First-principles data

CrAsTe in Pca2_1, orthorhombic by r²SCAN => mean Cr spin magnetic moment including the spin polarization it induces 3 Bohr magnetons
CsPbCrCl6 in P312 by r2SCAN+U+rVV10 => mean Cr spin magnetic moment including the spin polarization it induces 3 Bohr magnetons
MnF5 in Pnma, orthorhombic by r2SCAN+U+rVV10 => mean Mn spin magnetic moment including the spin polarization it induces 2 Bohr magnetons
MnNiTb2O6 in P2_1/c, monoclinic by r2SCAN+U => mean Ni spin magnetic moment including the spin polarization it induces 2 Bohr magnetons, mean Mn spin magnetic moment including the spin polarization it induces 3 Bohr magnetons
Ni2MnGe3 in Cmmm, orthorhombic by r²SCAN => mean Mn spin magnetic moment including the spin polarization it induces 2.61 Bohr magnetons
RuCdCsCl6 in C2, monoclinic by r2SCAN+rVV10 => mean Ru spin magnetic moment including the spin polarization it induces 1 Bohr magnetons
K3CuCl5 in I422 by r2SCAN+U+rVV10 => mean Cu spin magnetic moment including the spin polarization it induces 1 Bohr magnetons
La2CuRuO6 in P-1 by r2SCAN+U => mean Cu spin magnetic moment including the spin polarization it induces 1 Bohr magnetons, mean Ru spin magnetic moment including the spin polarization it induces 2 Bohr magnetons
Cu2AsO5 in Cmcm, orthorhombic by r²SCAN => mean Cu spin magnetic moment including the spin polarization it induces 1.4 Bohr magnetons
PdCoMg4La2 in Amm2, orthorhombic by r²SCAN => mean Co spin magnetic moment including the spin polarization it induces 1.29 Bohr magnetons
FeZnSr2O6 in Fm-3m, cubic by r²SCAN => mean Fe spin magnetic moment including the spin polarization it induces 3.99 Bohr magnetons
MnTl2Cl6 in Fm-3m, cubic by r2SCAN+U+rVV10 => mean Mn spin magnetic moment including the spin polarization it induces 3 Bohr magnetons
Ti4InSe8 in F-43m, cubic by r²SCAN => mean Ti spin magnetic moment including the spin polarization it induces 0.70 Bohr magnetons
Fe2ThSi2 in I4/mmm, tetragonal by r²SCAN (remark: With all its spins parallel, the crystal lies 43 meV per spin above this order in r2SCAN, which is far less than in the model. So its spins don't follow the model, and none of these values can be relied on) => mean Fe spin magnetic moment including the spin polarization it induces 2.16 Bohr magnetons
OsAcRb2O6 in Fm-3m, cubic by r²SCAN => mean Os spin magnetic moment including the spin polarization it induces 0.96 Bohr magnetons
GdHBrF in R-3m, rhombohedral by r2SCAN+rVV10 => mean Gd spin magnetic moment including the spin polarization it induces 7 Bohr magnetons